Simulation summary

With TASK, we obtain for CO2 (space group Pbcn) (at 1.5 GPa) a computed minimum direct band gap of 9.405 eV.
With HSE, we obtain for Mg$_{3}$HgZn$_{4}$Se$_{8}$ (space group P3m1) ((0001)-plane biaxial strain: -3%) a computed minimum direct band gap of 1.454 eV, an energy relative to the unstrained structure of 15.41 meV per atom and a mean in-plane stress σ$_{∥}$ (positive = tensile) of -3.282 GPa.